rVV10 run on HfZrVTe2Se4 [P1] finished: magnetization M = 0.14 μB/atom
DFT-HSE06 run on La3CeCu2O8 [Amm2] finished: magnetization M = 0.01 μB/atom
DFT-HSE06 run on RaMnSbF [P4/nmm], (100)-oriented surface, 9.0 Å film (remark: not the ground state) finished: magnetization M = 1.00 μB/atom
PBEsol+SOC run on CrMnIrSi [F-43m], (110)-oriented surface, 4.1 Å film finished: magnetization M = 1.91 μB/atom
DFT-PBEsol run on CoPt, (10-10)-cut slab, about 9 Å thick, with Ni for the outermost Pt finished: magnetization M = 1.12 μB/atom
DFT-PBEsol run on Ba4Mn3NiAs4N2 [P1] (remark: doubtful) finished: magnetization M = 0.10 μB/atom
MS-B86bl run on Co2Al3 [R-3m] finished: magnetization M = 0.32 μB/atom
DFT-r2SCAN run on Mn6Ga5Al [Cmmm], (010)-oriented surface, 5.7 Å film finished: magnetization M = 1.79 μB/atom
DFT-HSE06 run on Rh5Ni4 [I4/mmm], (001)-oriented surface, 7.3 Å film (remark: doubtful) finished: magnetization M = 1.14 μB/atom
DFT-r2SCAN run on MnCo4Al5 [P4/mmm] (remark: doubtful) finished: magnetization M = 0.19 μB/atom
DFT-r2SCAN run on NiMn6Pd [Pmm2] (remark: doubtful) finished: magnetization M = 1.13 μB/atom
DFT-PBEsol run on tetragonal double perovskite Ba2HoTaO6 finished: magnetization M = 0.40 μB/atom
DFT-PBEsol run on Cs2MnSnTe4 [Fddd], (001)-oriented surface, 6.3 Å film finished: magnetization M = 0.62 μB/atom
DFT-PBEsol run on Ca3MnGa3Ge2, (10-10) film, about 12 Å thick (on the ordered crystal's own axes), with Sr for the outermost Ca finished: magnetization M = 0.38 μB/atom
HSE12s run on FeCo5 [P-3m1] finished: magnetization M = 2.27 μB/atom
DFT-HSE06 run on Ag2Cr2SiS6 [C2/m], (010)-oriented surface, 5.1 Å film (remark: not the ground state) finished: magnetization M = 0.55 μB/atom
DFT-HSE06 run on Fe2Co2Ni [R3m], (11-20)-oriented surface, 6.2 Å film finished: magnetization M = 2.21 μB/atom
DFT-HSE06 run on FeCo3Ni3 [P63/m], (10-10)-oriented surface, 11.3 Å film finished: magnetization M = 1.60 μB/atom
HSE12s run on RuCu4Ni4 [I4/mmm] finished: magnetization M = 0.61 μB/atom
r2SCAN-L run on BaMn2C2 [I4/mmm] finished: magnetization M = 0.49 μB/atom
DFT-PBEsol run on Co3PdNi2 [P-6m2] finished: magnetization M = 1.17 μB/atom
DFT-PBEsol run on UPtIn [P-62m] finished: magnetization M = 0.72 μB/atom [lab value: saturation moment per atom = 0.0833 μB (Fe2P type, polycrystal, 4.2 K, spontaneous moment)]
DFT-PBEsol run on V2Pd5 [C2/c], (001)-oriented surface, 7.0 Å film finished: magnetization M = 0.08 μB/atom
DFT-HSE06 run on Cs2ReFBr5 [I4mm], (100)-oriented surface, 7.5 Å film (remark: not the ground state) finished: magnetization M = 0.33 μB/atom